| compound | symmetry | theory | C44 [GPa] | Hill-averaged Poisson ratio | polycrystalline longitudinal sound velocity [km/s] | polycrystalline shear wave velocity [km/s] | Debye temperature from elastic wave velocities [K] |
|---|---|---|---|---|---|---|---|
| Hf2TiRu | P4/mmm | MACE-MPA-0 (machine-learned potential) | 44.98 | 0.334 | 4.330 | 2.162 | 273.7 |
| GePtU | P6̄2m | PET-OMat-S (machine-learned potential) | 32.44 | 0.405 | 3.258 | 1.304 | 162.3 |
| zinc hexafluorogermanate (ZnGeF₆) | P3̄1c | PET-MAD-S 1.6 (machine-learned potential) | 43.17 | 0.192 | 4.555 | 2.811 | 409.9 |
| Fe₂NiZr₃ | I4/mmm | SevenNet-l3i5 (machine-learned potential) | 15.55 | 0.413 | 4.998 | 1.923 | 256.3 |